First-principles data

Crystal; Symmetry; Functional; Volume per atom [Å³/atom]
Ba₂SrHf₃O₉; Cmmm; PBEsol; 14.1